formula  symmetry  case  functional  remark  DOS spin polarization near EF [%]
BaSrFe2O6  P4/mmm, no. 123  shear strain of +6.75% between the [001] and [100] directions  vdW-DF  doubtful  -24.67
CaNiO2  P4/mmm, no. 123  -  r²SCAN-L  -  -56.10